Computed values

* AlN, Mg-Mg pair (MgAl–MgAl), charge -1, spin 1/2, about Cs symmetry, nucleus: Al with 4 N at 1.86 to 1.89 Å, 1.86 Å from the atom with the most spin, mean of 2 alike: hybrid DFT (HSE06) quadrupole coupling eQVzz/h of ²⁷Al 3.07 MHz, field-gradient asymmetry η 0.59, net spin on the atom (in its Voronoi cell) -0.003 electrons, net s spin on the atom (in its PAW sphere) -0.003 electrons, net p spin on the atom (in its PAW sphere) -0.006 electrons, net d spin on the atom (in its PAW sphere) 0.004 electrons